Calculated properties

Task: estimate the r2SCAN result for an O atom (bonded to 2 In and 1 Ga at 1.84 to 2.20 Å) in amorphous In-Ga-Zn oxide (In:Ga:Zn = 2:1:2) (defect-free, quenched sample 3) (remark: such values missed their lab check; a learned potential made the glass).
Answer: electric quadrupole coupling constant C_Q of the O-17 nucleus 5.73 MHz and η (EFG) 0.04

Q: What does LAK on r²SCAN geometries give for an O atom (bonded to 1 In, 1 Ga and 1 Zn at 1.92 to 2.10 Å) in a-InGaZnO4 (cooling rate 3 K/ps) (no defects, quench #3) (remark: such values missed their lab check; a learned potential made the glass; the sign means little, as η is near 1)?
A: The electric quadrupole coupling constant C_Q of the O-17 nucleus is 3.19 MHz.

Q: What does LAK on r²SCAN geometries give for an O atom (bonded to 2 In and 1 Zn; 3.22 Å from the defect) at an O vacancy (charge +2; the missing O was bonded to 3 In and 1 Zn; nearest metals Zn at 1.9 Å, In at 2.1 Å, In at 2.4 Å, In at 2.9 Å and In at 3.3 Å) in In-Zn-O in the amorphous phase (In:Zn at. ratio 2:1) (remark: such values missed their lab check; a learned potential made the glass; includes a lasting rearrangement of the glass)?
A: The electric quadrupole coupling constant C_Q of the O-17 nucleus is 1.61 MHz.

Q: What does HSE06 on r²SCAN geometries give for an O atom (bonded to 2 Ga and 1 Zn at 1.84 to 1.97 Å) in a-In–Ga–Zn–O with cation ratio In:Ga:Zn = 2:2:1 (no defects, quench #2) (remark: such values missed their lab check; a learned potential made the glass)?
A: The electric quadrupole coupling constant C_Q of the O-17 nucleus is 5.64 MHz.

Task: estimate the LAK on r²SCAN geometries result for an O atom (bonded to 3 Ga; 3.29 Å from the defect) at an O vacancy holding one H (charge -1; as H on metal; the missing O was bonded to 1 In, 1 Ga and 2 Zn; nearest metals Zn at 1.4 Å, Ga at 1.6 Å, Zn at 2.3 Å, In at 2.4 Å and Ga at 3.4 Å) in a-In–Ga–Zn–O with cation ratio In:Ga:Zn = 1:3:2 (remark: such values missed their lab check; a learned potential made the glass; it may ionize in a larger cell; metals trap two of the electrons, and in HSE06 such forms are almost never as stable as charge +1; the sign means little, as η is near 1).
Answer: electric quadrupole coupling constant C_Q of the O-17 nucleus 4.41 MHz

Task: estimate the HSE06 on r²SCAN geometries result for an O atom (bonded to 4 In at 2.15 to 2.32 Å) in In-Zn-O in the amorphous phase (In:Zn at. ratio 1:1) (no defects, quench #1) (remark: such values missed their lab check; a learned potential made the glass).
Answer: electric quadrupole coupling constant C_Q of the O-17 nucleus -3.15 MHz

Q: What does HSE06 on r²SCAN geometries give for an O atom (bonded to 4 Ga; 2.47 Å from the defect) at interstitial H (charge -1; as H on metal; nearest metals Ga at 1.6 Å, Ga at 2.8 Å, Ga at 2.9 Å, Ga at 3.0 Å and Ga at 3.2 Å) in amorphous Ga2O3 (remark: such values missed their lab check; a learned potential made the glass; usually not the lowest form at this charge)?
A: The electric quadrupole coupling constant C_Q of the O-17 nucleus is 4.06 MHz.

Q: What does LAK on r²SCAN geometries give for an O atom (bonded to 2 In and 2 Ga; 2.58 Å from the defect) at an O vacancy holding one H (charge +1; as H on metal; the missing O was bonded to 1 In and 3 Ga; nearest metals Ga at 1.8 Å, In at 2.0 Å, Ga at 2.5 Å, Ga at 2.7 Å and Ga at 3.0 Å) in In-Ga-O in the amorphous phase (In:Ga at. ratio 1:1) (remark: such values missed their lab check; a learned potential made the glass)?
A: The electric quadrupole coupling constant C_Q of the O-17 nucleus is -2.82 MHz.

Q: What does LAK on r²SCAN geometries give for an O atom (bonded to 1 Ga and 3 Zn; 3.30 Å from the defect) at interstitial H (charge -1; as a hydroxyl; nearest metals Zn at 2.5 Å, Ga at 2.6 Å, Zn at 2.6 Å, Zn at 2.6 Å and Zn at 2.6 Å) in Ga-Zn-O in the amorphous phase (Ga:Zn at. ratio 1:1) (remark: such values missed their lab check; a learned potential made the glass; it may ionize in a larger cell; metals trap two of the electrons, and in HSE06 such forms are almost never as stable as charge +1; includes a lasting rearrangement of the glass)?
A: The electric quadrupole coupling constant C_Q of the O-17 nucleus is 2.91 MHz.

Q: What does r2SCAN give for an O atom (bonded to 2 In and 1 Ga; 2.86 Å from the defect) at interstitial H (charge -1; as H on metal; nearest metals In at 2.0 Å, In at 2.1 Å, In at 2.3 Å, Zn at 2.8 Å and Ga at 3.4 Å) in a-In–Ga–Zn–O with cation ratio In:Ga:Zn = 5:1:3 (remark: such values missed their lab check; a learned potential made the glass; usually not the lowest form at this charge)?
A: The electric quadrupole coupling constant C_Q of the O-17 nucleus is 5.34 MHz and the η (EFG) is 0.51.

Task: estimate the r2SCAN result for an O atom (bonded to 3 In; 3.66 Å from the defect) at interstitial H (charge -1; as a hydroxyl; nearest metals Ga at 2.3 Å, In at 2.4 Å, In at 2.6 Å, Zn at 2.7 Å and In at 2.7 Å) in a-In–Ga–Zn–O with cation ratio In:Ga:Zn = 4:1:1 (remark: such values missed their lab check; a learned potential made the glass; metals trap two of the electrons, and in HSE06 such forms are almost never as stable as charge +1).
Answer: electric quadrupole coupling constant C_Q of the O-17 nucleus 5.20 MHz and η (EFG) 0.74

Task: estimate the r2SCAN result for an O atom (bonded to 4 In; 3.52 Å from the defect) at interstitial H (charge +1; as a hydroxyl; nearest metals In at 2.5 Å, In at 2.6 Å, In at 2.9 Å, In at 3.1 Å and In at 3.3 Å) in am-In2O3 (remark: such values missed their lab check; a learned potential made the glass; the structure isn't a minimum in HSE06).
Answer: electric quadrupole coupling constant C_Q of the O-17 nucleus 4.08 MHz and η (EFG) 0.33

Q: What does r2SCAN give for an O atom (bonded to 1 In, 1 Ga and 1 Zn at 1.83 to 2.05 Å) in amorphous In-Ga-Zn oxide (In:Ga:Zn = 4:2:3) (defect-free, quenched sample 2) (remark: such values missed their lab check; a learned potential made the glass)?
A: The electric quadrupole coupling constant C_Q of the O-17 nucleus is 4.08 MHz and the η (EFG) is 0.81.

Task: estimate the HSE06 on r²SCAN geometries result for an O atom (bonded to 3 In and 1 Ga at 1.91 to 2.29 Å) in In-Ga-O in the amorphous phase (In:Ga at. ratio 3:1) (no defects, quench #4) (remark: such values missed their lab check; a learned potential made the glass; the sign means little, as η is near 1).
Answer: electric quadrupole coupling constant C_Q of the O-17 nucleus -1.98 MHz

Task: estimate the HSE06 on r²SCAN geometries result for an O atom (bonded to 4 Zn; 2.56 Å from the defect) at an O vacancy holding one H (charge -1; as H on metal; the missing O was bonded to 4 Zn; nearest metals Zn at 1.8 Å, Zn at 1.9 Å, Zn at 2.1 Å, Zn at 2.7 Å and Zn at 3.1 Å) in amorphous In-Zn oxide (In:Zn = 1:5) (remark: such values missed their lab check; a learned potential made the glass; it may ionize in a larger cell; metals trap two of the electrons, and in HSE06 such forms are almost never as stable as charge +1).
Answer: electric quadrupole coupling constant C_Q of the O-17 nucleus -1.77 MHz

Q: What does HSE06 on r²SCAN geometries give for an O atom (bonded to 1 In, 1 Ga and 2 Zn at 1.87 to 2.30 Å) in a-In–Ga–Zn–O with cation ratio In:Ga:Zn = 3:1:2 (no defects, quench #1) (remark: such values missed their lab check; a learned potential made the glass; the sign means little, as η is near 1)?
A: The electric quadrupole coupling constant C_Q of the O-17 nucleus is 2.92 MHz.

Task: estimate the r2SCAN result for an O atom (bonded to 1 In, 1 Ga and 2 Zn; 2.26 Å from the defect) at an O vacancy (charge +2; the missing O was bonded to 3 In; nearest metals In at 2.2 Å, In at 2.5 Å, Ga at 2.7 Å, Zn at 2.7 Å and Zn at 2.8 Å) in a-In–Ga–Zn–O with cation ratio In:Ga:Zn = 2:1:1 (remark: such values missed their lab check; a learned potential made the glass; includes a lasting rearrangement of the glass; the sign means little, as η is near 1).
Answer: electric quadrupole coupling constant C_Q of the O-17 nucleus -2.92 MHz and η (EFG) 0.97

Task: estimate the r2SCAN result for an O atom (bonded to 2 Ga and 1 Zn; 3.38 Å from the defect) at an O vacancy holding one H (charge +1; as H on metal; the missing O was bonded to 4 Zn; nearest metals Zn at 1.8 Å, Zn at 2.0 Å, Zn at 2.5 Å, Zn at 3.0 Å and Ga at 3.0 Å) in amorphous Ga-Zn oxide (Ga:Zn = 1:2) (remark: such values missed their lab check; a learned potential made the glass).
Answer: electric quadrupole coupling constant C_Q of the O-17 nucleus 4.95 MHz and η (EFG) 0.78

Task: estimate the r²SCAN with semicore states result for an O atom (bonded to 1 In, 1 Ga and 2 Zn at 1.86 to 2.13 Å) in amorphous In-Ga-Zn oxide (In:Ga:Zn = 1:1:2) (defect-free, quenched sample 4) (remark: such values missed their lab check; a learned potential made the glass).
Answer: electric quadrupole coupling constant C_Q of the O-17 nucleus 3.68 MHz

Q: What does LAK on r²SCAN geometries give for an O atom (bonded to 1 In and 3 Zn; 3.35 Å from the defect) at interstitial H (charge +1; as a hydroxyl; nearest metals Zn at 2.3 Å, In at 2.3 Å, Zn at 2.4 Å, Ga at 2.7 Å and Zn at 3.0 Å) in a-In–Ga–Zn–O with cation ratio In:Ga:Zn = 2:1:3 (remark: such values missed their lab check; a learned potential made the glass)?
A: The electric quadrupole coupling constant C_Q of the O-17 nucleus is -1.55 MHz.

Task: estimate the LAK on r²SCAN geometries result for an O atom (bonded to 1 In, 1 Ga and 2 Zn; 3.01 Å from the defect) at interstitial H (charge -1; as a hydroxyl; nearest metals Zn at 2.3 Å, Zn at 2.5 Å, In at 2.5 Å, In at 2.8 Å and Ga at 3.0 Å) in a-In–Ga–Zn–O with cation ratio In:Ga:Zn = 3:1:1 (remark: such values missed their lab check; a learned potential made the glass; metals trap two of the electrons, and in HSE06 such forms are almost never as stable as charge +1; includes a lasting rearrangement of the glass).
Answer: electric quadrupole coupling constant C_Q of the O-17 nucleus -2.75 MHz

Task: estimate the r2SCAN result for an O atom (bonded to 1 Ga and 3 Zn; 3.30 Å from the defect) at an O vacancy holding two H (charge 0; as two H on metals; the missing O was bonded to 1 Ga and 3 Zn; nearest metals Ga at 1.9 Å, Zn at 2.0 Å, Zn at 2.0 Å, Zn at 2.3 Å and Ga at 3.4 Å) in amorphous In-Ga-Zn oxide (In:Ga:Zn = 1:3:6) (remark: such values missed their lab check; a learned potential made the glass).
Answer: electric quadrupole coupling constant C_Q of the O-17 nucleus -3.49 MHz and η (EFG) 0.39

Q: What does HSE06 on r²SCAN geometries give for an O atom (bonded to 3 In and 1 Zn; 3.24 Å from the defect) at an O vacancy holding one H (charge -1; as H on metal; the missing O was bonded to 4 In; nearest metals In at 2.2 Å, In at 2.4 Å, In at 2.5 Å, In at 2.6 Å and In at 2.6 Å) in a-In–Ga–Zn–O with cation ratio In:Ga:Zn = 10:1:1 (remark: such values missed their lab check; a learned potential made the glass; it may ionize in a larger cell; metals trap two of the electrons, and in HSE06 such forms are almost never as stable as charge +1; the sign means little, as η is near 1)?
A: The electric quadrupole coupling constant C_Q of the O-17 nucleus is 2.32 MHz.

Task: estimate the HSE06 on r²SCAN geometries result for an O atom (bonded to 1 Ga and 2 Zn; 2.79 Å from the defect) at an O vacancy holding one H (charge -1; as H on metal; the missing O was bonded to 2 Ga and 1 Zn; nearest metals Ga at 1.8 Å, Zn at 1.9 Å, Ga at 2.7 Å, Ga at 3.1 Å and Ga at 3.4 Å) in a-In–Ga–Zn–O with cation ratio In:Ga:Zn = 1:1:4 (remark: such values missed their lab check; a learned potential made the glass; it may ionize in a larger cell; metals trap two of the electrons, and in HSE06 such forms are almost never as stable as charge +1).
Answer: electric quadrupole coupling constant C_Q of the O-17 nucleus -4.19 MHz